Q: What does r2SCAN linear response, Monte Carlo give for MnIBr (P2221) (transition: Néel)?
A: The Néel temperature from linear-response theory is 132 K.